Computed values

When CsK2PdO2 (Pnnm, no. 58) is calculated with r2SCAN+rVV10 shifted to the HSE06 gap, the n∞ is 1.94, the optical dielectric constant is 3.77, the n(589 nm) is 1.81, the long-wavelength birefringence is 0.107, the birefringence at 589 nm is 0.337 and the E_onset (direct absorption, α = 1/μm) is 1.90 eV.
We ran r2SCAN shifted to the HSE06 gap on SnF3 (Fm-3m, no. 225) and found that its n∞ is 1.54, its optical dielectric constant is 2.39, its n(589 nm) is 1.58, its Vd is 20, its E_onset (direct absorption, α = 1/μm) is 4.70 eV and its calculated optical absorption onset relative to Eg is 0.56 eV.
When C28H30N4O4 (P-1) is calculated with r2SCAN+rVV10 shifted to the HSE06 gap, the n∞ is 1.80, the optical dielectric constant is 3.25, the n(589 nm) is 1.87, the long-wavelength birefringence is 0.402, the birefringence at 589 nm is 0.484 and the Vd is 15.
When Rb2KPdO2 (Pnnm, no. 58) is calculated with r2SCAN+rVV10 shifted to the HSE06 gap, the n∞ is 1.94, the optical dielectric constant is 3.77, the n(589 nm) is 1.87, the long-wavelength birefringence is 0.096, the birefringence at 589 nm is 0.219 and the E_onset (direct absorption, α = 1/μm) is 1.90 eV.
We ran r2SCAN+rVV10 shifted to the HSE06 gap on CdGeI4 (C2/m) and found that its n∞ is 2.52, its optical dielectric constant is 6.33, its n(589 nm) is 2.73, its long-wavelength birefringence is 0.083, its birefringence at 589 nm is 0.126 and its Vd is 8.7.
We ran r2SCAN+U+rVV10 shifted to the HSE06 gap on Cs2NiI4 (Cmmm, no. 65) and found that its n∞ is 1.84, its optical dielectric constant is 3.40, its n(589 nm) is 2.01, its long-wavelength birefringence is 0.199, its birefringence at 589 nm is 0.389 and its E_onset (direct absorption, α = 1/μm) is 2.23 eV.
When Rb2Na2ThTe4 (C2/m, no. 12) is calculated with r2SCAN+rVV10 shifted to the HSE06 gap, the n∞ is 2.35, the optical dielectric constant is 5.52, the n(589 nm) is 2.65, the long-wavelength birefringence is 0.121, the birefringence at 589 nm is 0.207 and the E_onset (direct absorption, α = 1/μm) is 2.33 eV.
When SrCl2F8 (I422, no. 97) is calculated with r2SCAN shifted to the HSE06 gap, the n∞ is 1.66, the optical dielectric constant is 2.76, the n(589 nm) is 1.69, the long-wavelength birefringence is 0.204, the birefringence at 589 nm is 0.219 and the Vd is 32.
We ran r2SCAN+rVV10 shifted to the HSE06 gap on MgSn5Te6 (C2/m, no. 12) and found that its n∞ is 5.76, its optical dielectric constant is 33.2, its n(589 nm) is 4.20, its long-wavelength birefringence is 0.116, its birefringence at 589 nm is 0.917 and its E_onset (direct absorption, α = 1/μm) is 0.79 eV.
We ran r2SCAN+rVV10 shifted to the HSE06 gap on Rb2LaNpTe4 (P2/m) and found that its n∞ is 2.43, its optical dielectric constant is 5.91, its n(589 nm) is 2.82, its long-wavelength birefringence is 0.219, its birefringence at 589 nm is 0.582 and its E_onset (direct absorption, α = 1/μm) is 2.17 eV.
When YCuSnTe3 (P21/m) is calculated with r2SCAN+rVV10 shifted to the HSE06 gap, the n∞ is 3.59, the optical dielectric constant is 12.9, the n(589 nm) is 4.79, the long-wavelength birefringence is 0.300, the birefringence at 589 nm is 1.106 and the E_onset (direct absorption, α = 1/μm) is 1.84 eV.
When PtGe2Te2Se2 (C2/m, no. 12) is calculated with r2SCAN shifted to the HSE06 gap+SOC, the n∞ is 4.39, the optical dielectric constant is 19.3, the n(589 nm) is 4.38, the long-wavelength birefringence is 1.422, the birefringence at 589 nm is 0.990 and the E_onset (direct absorption, α = 1/μm) is 0.50 eV.
When C4H14B5NO11 (P-1, no. 2) is calculated with r2SCAN+rVV10 shifted to the HSE06 gap, the n∞ is 1.51, the optical dielectric constant is 2.30, the n(589 nm) is 1.52, the long-wavelength birefringence is 0.043, the birefringence at 589 nm is 0.044 and the Vd is 84.
We ran r2SCAN+U shifted to the HSE06 gap on CuFeO(PO4) (Pnma, no. 62) and found that its n∞ is 1.91, its optical dielectric constant is 3.63, its n(589 nm) is 1.96, its long-wavelength birefringence is 0.039, its birefringence at 589 nm is 0.044 and its Vd is 23.
When Cs3RbAg2F9 (P-3m1, no. 164) is calculated with r2SCAN shifted to the HSE06 gap, the n∞ is 2.53, the optical dielectric constant is 6.38, the n(589 nm) is 2.33, the long-wavelength birefringence is 0.868, the birefringence at 589 nm is 3.108 and the E_onset (direct absorption, α = 1/μm) is 1.08 eV.
We ran r2SCAN+rVV10 shifted to the HSE06 gap on C9H11N3O2 (P-1) and found that its n∞ is 1.70, its optical dielectric constant is 2.89, its n(589 nm) is 1.73, its long-wavelength birefringence is 0.325, its birefringence at 589 nm is 0.372 and its Vd is 28.
When SrNi2(AsO4)2 (R-3) is calculated with r2SCAN+U shifted to the HSE06 gap, the n∞ is 1.85, the optical dielectric constant is 3.41, the n(589 nm) is 1.88, the long-wavelength birefringence is 0.015, the birefringence at 589 nm is 0.017 and the Vd is 43.
When SiTe (Cm) is calculated with r2SCAN+rVV10 shifted to the HSE06 gap, the n∞ is 3.22, the optical dielectric constant is 10.4, the n(589 nm) is 2.89, the long-wavelength birefringence is 0.280, the birefringence at 589 nm is 1.831 and the E_onset (direct absorption, α = 1/μm) is 1.28 eV.
We ran r2SCAN+rVV10 shifted to the HSE06 gap on C16H13N3O4S2 (P-1, no. 2) and found that its n∞ is 1.82, its optical dielectric constant is 3.31, its n(589 nm) is 1.88, its long-wavelength birefringence is 0.296, its birefringence at 589 nm is 0.351 and its Vd is 17.
We ran r2SCAN shifted to the HSE06 gap+SOC on Ba3Bi2Te2S4 (R-3m) and found that its n∞ is 3.41, its optical dielectric constant is 11.6, its n(589 nm) is 3.55, its long-wavelength birefringence is 0.610, its birefringence at 589 nm is 0.003 and its E_onset (direct absorption, α = 1/μm) is 0.43 eV.
When Fr4Br3Cl (Pm-3m) is calculated with r2SCAN+rVV10 shifted to the HSE06 gap, the n∞ is 1.64, the optical dielectric constant is 2.70, the n(589 nm) is 1.67, the Vd is 38, the E_onset (direct absorption, α = 1/μm) is 5.18 eV and the calculated optical absorption onset relative to Eg is 0.11 eV.
We ran r2SCAN+U shifted to the HSE06 gap on MgFeGeO4 (Imma, no. 74) and found that its n∞ is 1.90, its optical dielectric constant is 3.62, its n(589 nm) is 1.95, its long-wavelength birefringence is 0.011, its birefringence at 589 nm is 0.017 and its E_onset (direct absorption, α = 1/μm) is 3.67 eV.
When K2UPu2S6 (C2/m, no. 12) is calculated with r2SCAN+rVV10 shifted to the HSE06 gap, the n∞ is 2.19, the optical dielectric constant is 4.78, the n(589 nm) is 2.34, the long-wavelength birefringence is 0.357, the birefringence at 589 nm is 0.518 and the E_onset (direct absorption, α = 1/μm) is 2.60 eV.
We ran r2SCAN+U shifted to the HSE06 gap on KCrF4 (Cmcm, no. 63) and found that its n∞ is 1.47, its optical dielectric constant is 2.15, its n(589 nm) is 1.48, its long-wavelength birefringence is 0.037, its birefringence at 589 nm is 0.038 and its Vd is 67.